cubic Mg4SeO3 (Pm-3m) | PBEsol | average electron effective mass: 0.26 m₀
monoclinic Y4TeSe3At4 (Cm) | rVV10 (remark: doubtful: it relaxed to a cell whose proportions differ from the given one's by over 8%) | average electron effective mass: 0.63 m₀
orthorhombic TiAg3LiSe2S2 (Cmm2) | PBEsol+U | average electron effective mass: 0.91 m₀
triclinic Cd2Mg4TeSe5 (P1) | PBEsol | average electron effective mass: 0.16 m₀
tetragonal ZnCa3N2O (P4/mmm) | r2SCAN | average electron effective mass: 1.03 m₀
K3Sc2AlSb3H3 (R3) | r²SCAN+SOC (remark: doubtful) | average electron effective mass: 1.15 m₀
monoclinic Li4RbCsCl6 (C2/m) | OFR2 | average electron effective mass: 0.45 m₀
orthorhombic TiHfAl4O10 (Amm2) | AK13 (remark: doubtful) | average electron effective mass: 4.48 m₀